Simulation summary

Formula  Case  Functional  Remark  Shortest bond from adsorbate Mo to surface Ru [Å]
Mo(C$_{6}$H$_{6}$)$_{2}$ on Ru(0001) precovered with 0.25 ML O in hcp sites, (2×2) cell  associative (non-dissociative) adsorption at 0.99 nm⁻²  rev-vdW-DF2  partly dissociated, with a bond stretched by over 18%; at best metastable, as a reacted form is lower in r2SCAN+rVV10; a bond of the surface opens  2.28